crystal	case	method	remark	(0/-1) charge transition level above the VBM of amorphous HfO<sub>2</sub> [eV]
oxygen interstitial near the heterointerface of an amorphous HfO<sub>2</sub> film on amorphous SiO<sub>2</sub>	1.3 Å into the amorphous HfO2 from interface 1, bonded to 3 Hf at charge +1, bonded to 1 Hf + 1 Si at charge -2	HISS	one site in one model; a metastable level in HSE06; includes a wider rearrangement of the stack; the defect moves or rebonds away from this site; not converged with the cell's size; its depth differs with its charge; the same calculation in HSE06 missed its lab check	2.71